Task: estimate the RPBE//r²SCAN+rVV10 result for the etch step (*Si)(*SiH)Si(OH)2 + HF(g) → (*SiH)SiF(OH)2 + *SiH (HF breaking the Si-Si back bond; once the site has reacted with 1 H2O) on H-covered Si(110) with one adatom bound to each topmost Si (1.25 nm² slab model) (remark: not checked against measurements).
Answer: initial-state adsorption energy Ead (negative for binding) -0.28 eV and product energy minus the sum of the isolated reactant energies -2.00 eV

Q: What does r²SCAN+rVV10 give for the etch step (*Ge)GeF3 + HF(g) → *GeH + GeF4(g) (HF breaking the last Ge-Ge back bond) on H-covered Ge(111) with one adatom bound to each topmost Ge (1.25 nm² slab model) (remark: not checked against measurements)?
A: The initial-state adsorption energy Ead (negative for binding) is -0.40 eV, the E(separated products) − E(separated reactants) is 0.52 eV, the energy of the adsorbed products relative to the separated reactants is 0.32 eV and the desorption energy of the gas-phase product is 0.20 eV.